{"formula": "the aqueous cleavage of the Ge-Si bond of GeH(SiH3)F-SiH3 (a cluster model of SiGe) by water", "case": "3 further explicit waters, in pure water, associative path", "xc": "LC-ωPBE-D3(BJ)/SMD//B3LYP-D4", "remark": "this method missed its lab check; the change with temperature is unreliable; ωB97M-V's barriers for Ge and SiGe are far above those from measured etch rates", "base-10 logarithm of the per-bond Eyring rate (s⁻¹) in neat water at 80 °C": -13.5, "base-10 logarithm of the per-bond Eyring rate (s⁻¹) in neat water at 160 °C": -10.0}
{"formula": "gaseous NbMe⁻", "case": "quartet, anion of: methylniobium", "xc": "ωB97X-D3(BJ)", "remark": "a ground state's spin is unsure", "Hirshfeld charge on Nb [e]": -0.57, "Hirshfeld charge of the methyl ligand [e]": -0.43, "Nb Hirshfeld spin population": 2.93, "Hirshfeld spin population of the methyl group": 0.07}